Computed values

LAK on r²SCAN geometries predicts that an O atom (bonded to 2 In, 1 Ga and 1 Zn; 3.04 Å from the defect) at interstitial H (charge +1; as a hydroxyl; nearest metals Zn at 2.3 Å, Zn at 2.4 Å, In at 2.6 Å, Zn at 2.7 Å and Ga at 2.9 Å) in amorphous InGaZnO4 of low density (4.75 g/cm³) (remark: such values missed their lab check; a learned potential made the glass) has a quadrupole coupling C_Q of ¹⁷O of 3.64 MHz.